Calculations on a Ti atom (in Br3Ti; bonded to 3 Br, and to 4 Si and 3 Co of the surface) of reacted TiBr4 (split into Br3Ti (on Co and Si) and Br (on Co and Si)) on bare CoSi2(111), ending in a Si-Co-Si trilayer (coverage 0.91 per nm²) with r2SCAN+rVV10 (remark: other products may be lower) yield a height relative to the topmost heavy atom of the surface before adsorption of 1.4 Å.
With r2SCAN ΔSCF on r2SCAN+rVV10 geometries, we obtain for a Cl atom (in Cl3HMoO; bonded to Mo) of the adsorbed product of the step O-MoCl4* + H2O → O-MoCl3(OH)* + HCl (earlier: MoCl5 binds at O-H and loses Cl as HCl) on hydroxylated monoclinic HfO2 (-111) facet with 2.3 terminal OH and 2.3 μ-OH groups per nm² (0.76 nm⁻² coverage) (remark: its lab check passed, but had no case like this; the product may have lower forms) a BE(Cl 2p3/2) relative to E_vac of the surface prior to adsorption (single-line experimental calibration) of 203.67 eV.
Calculations on a bilayer of SnSSe (S-Sn-Se from the bottom) on SnS2 sliding from AbC AbC to AbC BcA stacking (sites lettered from the bottom, anions in capitals, strained to a common lattice) with optB86b-vdW (remark: not checked against measurements) yield a lattice parameter a of 3.709 Å, a change in the potential step ΔV = V(vacuum above) − V(vacuum below) of -0.7 mV and a switchable 2D polarization (half the absolute change in out-of-plane dipole moment per unit area) of 0.003 pC/m.
Calculations on an In atom (bonded to 5 O; 3.04 Å from the defect) at an O vacancy holding two H (charge 0; as two H on metals; the missing O was bonded to 3 In and 1 Zn; nearest metals In at 2.1 Å, In at 2.1 Å, Zn at 2.3 Å, In at 2.5 Å and Zn at 2.9 Å) in amorphous oxide with a metal composition of In:Ga:Zn = 3:1:1 with r2SCAN meta-GGA (remark: not checked against measurements; a learned potential made the glass; with the core hole its sign may differ) yield an initial-state In 1s binding energy relative to the average for indium in the defect-free film of 0.31 eV and an initial-state contribution to the In 1s binding energy shift, referenced to the same atom with no defect present of -0.09 eV.